Simulation summary

We ran r2SCANh on O$_{16}$ScTi$_{4}$TlZr$_{3}$ (P1) and found that its volume per atom is 16 Å3/atom.